Neutral C_{i} in ordered MgRh2Sn0.5Ge0.5 (P4/mmm) (32-atom cell) was studied in DFT (PBEsol), where its density of states N(E) averaged over approximately EF ± 0.4 eV equals 0.456 states/eV per atom.
Within DFT (PBEsol), Sc_{Ba} in barium nickelate (P6_3mc) (1 in 6) is found to have a net spin magnetic moment per cell of 1 μ_B and a maximum site-projected spin moment of 0.221 μ_B.
A neutral Zr vacancy in LaZr2Ir2 (I4/mmm) (25-atom cell, from the pure elements) was studied in PET-MAD-S 1.6 (machine-learned potential), where its E_form equals 2.37 eV.
Neutral V_{Ge} (site 2 of 2) in GST-427 (R-3m) (52-atom cell) was studied in r²SCAN+rVV10, where its mean outward relaxation of the nearest neighbours around the defect equals -0.010 Å and its displacement d_max of the most displaced host atom equals 0.364 Å.
Zn3Cu2Ta (P4/mmm) was studied in DFT (LDA), where its density of states N(E) averaged over approximately EF ± 0.4 eV equals 0.348 states/eV per atom.
Within hybrid DFT (HSE06), the (010) surface of Rb5H3Cl2 (C2/m) (6.5 Å film) (remark: doubtful: the cells may differ in a second way, such as a distortion that only some of them made, so their differences needn't come from the stated change) is found to have a calculated band-gap energy of 3.41 eV.
A free-standing 2D crystal of thallium oxychloride was studied in hybrid DFT (HSE06), where its calculated largest spacing between adjacent energy levels near the Fermi level equals 2.234 eV and its calculated energy separation between the highest filled and lowest empty states equals 2.234 eV.
Neutral V_{Au} (next to 8 Au, 1 Ba and 5 Pd) in Au7Pd5Ba (C2) (26-atom cell, from the pure elements) was studied in DFT (PBEsol), where its E_form equals 0.97 eV.
Within optB88-vdW, an In4Au3Sb2(100) slab (Immm) (9.3 Å film) (remark: doubtful: it includes the strain energy of another functional's geometry) is found to have a surface energy γ of 0.57 J/m².
Within CAM-B3LYP+SOC, neutral In_{Ga} in GaIn2AsSb2 (P-4m2) (24-atom cell) is found to have a calculated largest spacing between adjacent energy levels near the Fermi level of 1.965 eV and a calculated energy separation between the highest filled and lowest empty states of 1.965 eV.
The (010) surface of In2Ga2As3Sb (Cm) (10.6 Å film) was studied in DFT (r2SCAN), where its CBM depth below vacuum equals 4.10 eV.
Within rVV10, a free-standing 2D crystal of platinum ditelluride (P6_3mc) (1 layer) is found to have an E_vac − E_VBM of 4.86 eV.
Within DFT (PBEsol), Ba2MgAu6Al (R-3m) is found to have a lowest Γ-point phonon frequency excluding acoustic modes (imaginary reported as negative) of 25.74 1/cm.
a Pt2MnZr(100) slab (I-4m2) (5.9 Å film) was studied in DFT (PBEsol), where its nearest-neighbor distance averaged over all atoms equals 2.672 Å, its geometric slab thickness excluding atomic radii equals 3.898 Å and its smallest interatomic separation equals 2.607 Å.
Within SG4, ordered In0.7Ga0.1Al0.2P0.6As0.4 (C2) is found to have a heat of formation of -0.20 eV atom⁻¹.
Within DFT (PBEsol), C_{O} in LaBaO (P4/nmm) (1 in 8) (remark: doubtful: it relaxed to a cell whose proportions differ from the given one's by over 8%) is found to have a density of states N(E) averaged over approximately EF ± 0.4 eV of 1.127 states/eV per atom.
The (10-10) surface of HfMo2N3 (P6322) (4.3 Å film) was studied in DFT (r2SCAN), where its vacuum work function equals 3.42 eV.
SnGe2Si2C (Cm) was studied in hybrid DFT (HSE06) (remark: doubtful: it includes the strain energy of another functional's geometry), where its heat of formation equals 0.38 eV atom⁻¹.
a Fe5Si(110) slab (P4/mmm) (7.9 Å film) was studied in PBEsol+DMFT, where its largest lasting magnetic moment of any d shell in the paramagnetic regime equals 2.373 μ_B and its maximum instantaneous local moment of a d shell equals 2.681 μ_B.
ordered Mg0.25Cd0.5Zn0.25Se (P3m1) was studied in DFT (r2SCAN), where its heat of formation equals -0.94 eV atom⁻¹.
Within WC, a HgCd2S3(11-20) slab (P3m1) (8.3 Å film) (remark: doubtful: it includes the strain energy of another functional's geometry) is found to have a surface energy γ of 0.33 J/m².
Within HISS, the (001) surface of Ca3In3Sn2 (Cmcm) (16.3 Å film) is found to have a vacuum work function of 3.94 eV.
Within SG4, Sc6SeS5 (C2/m) (remark: doubtful: it includes the strain energy of another functional's geometry) is found to have a heat of formation of -1.89 eV atom⁻¹.
Neutral Se_{S} in a sheet of ZnPSeS2 (30-atom cell) was studied in HLE16, where its E_vac − E_VBM equals 7.50 eV.